Compound	Case	Method	Remark	Result
low-density a-InGaZnO4 model with ρ = 5.24 g·cm⁻³	Zn atom (bonded to 3 O; to 4 O without the defect; 1.71 Å from the defect) at an O vacancy (charge 0; the missing O was bonded to 1 In and 2 Zn; nearest metals In at 1.7 Å, Zn at 1.7 Å, Zn at 2.9 Å, Ga at 3.1 Å and Ga at 3.3 Å)	HSE06 on r2SCAN geometries	such values missed their lab check; a learned potential made the glass	quadrupole coupling C_Q of ⁶⁷Zn 19.8 MHz
amorphous Ga-Zn-O with Ga:Zn = 1:5	Zn atom (bonded to 4 O; 3.64 Å from the defect) at interstitial H (charge -1; as H on metal; nearest metals Zn at 1.6 Å, Zn at 1.7 Å, Zn at 2.2 Å, Zn at 2.8 Å and Zn at 3.2 Å)	DFT-r2SCAN	such values missed their lab check; a learned potential made the glass; usually not the lowest form at this charge; includes a lasting rearrangement of the glass	quadrupole coupling C_Q of ⁶⁷Zn -13.1 MHz; field-gradient asymmetry η 0.42
amorphous multicomponent oxide with In, Ga and Zn cations in a mole ratio of 1:1:2	Zn atom (bonded to 4 O at 1.89 to 2.04 Å), defect-free quenched configuration #6	HSE06 on r2SCAN geometries	such values missed their lab check; a learned potential made the glass	quadrupole coupling C_Q of ⁶⁷Zn 22.6 MHz
amorphous In-Ga-Zn oxide (In:Ga:Zn = 1:3:6)	Zn atom (bonded to 4 O; 3.34 Å from the defect) at interstitial H (charge -1; as H on metal; nearest metals Ga at 1.6 Å, Zn at 2.0 Å, Zn at 2.1 Å, Zn at 3.2 Å and Zn at 3.3 Å)	DFT-r2SCAN	such values missed their lab check; a learned potential made the glass; usually not the lowest form at this charge	quadrupole coupling C_Q of ⁶⁷Zn -12.9 MHz; field-gradient asymmetry η 0.65
amorphous In-Zn-O with In:Zn = 1:3	Zn atom (bonded to 5 O; 3.95 Å from the defect) at an O vacancy (charge +2; the missing O was bonded to 1 In and 3 Zn; nearest metals Zn at 1.9 Å, In at 2.6 Å, Zn at 2.7 Å, Zn at 2.7 Å and Zn at 3.1 Å)	HSE06 on r2SCAN geometries	such values missed their lab check; a learned potential made the glass; the sign means little, as η is near 1	quadrupole coupling C_Q of ⁶⁷Zn 18.7 MHz
amorphous In-Ga-Zn oxide (In:Ga:Zn = 1:1:4)	Zn atom (bonded to 4 O; 3.36 Å from the defect) at an O vacancy (charge +2; the missing O was bonded to 1 In, 1 Ga and 1 Zn; nearest metals In at 2.2 Å, Zn at 2.3 Å, Ga at 2.8 Å, Zn at 3.1 Å and Zn at 3.4 Å)	LAK on r2SCAN geometries	such values missed their lab check; a learned potential made the glass	quadrupole coupling C_Q of ⁶⁷Zn -14.3 MHz